| Crystal | Symmetry | System | Method | Remark | Result |
|---|---|---|---|---|---|
| trigonal TaWN2 | #156 | +3% biaxial strain in (11-20), no Poisson relaxation | DFT-PBE | - | density of electronic states g(E) within roughly 0.2 eV on either side of the Fermi level 0.836 states/eV per atom; mean magnitude of the group velocity on the Fermi surface 2.489 10⁵ m/s; strain energy per atom 43.59 meV/atom; mean in-plane stress (negative in compression) 17.34 GPa |
| hexagonal AgNiAl2 | #187 | - | DFT-PBE | doubtful | density of electronic states g(E) within roughly 0.2 eV on either side of the Fermi level 0.354 states/eV per atom |
| orthorhombic tungsten diphosphide | - | shear strain of +3.6% between the [010] and [001] directions | DFT-PBE | - | density of electronic states g(E) within roughly 0.2 eV on either side of the Fermi level 0.184 states/eV per atom |
| trigonal Si5C | #156 | - | SCAN | - | density of electronic states g(E) within roughly 0.2 eV on either side of the Fermi level 0.051 states/eV per atom |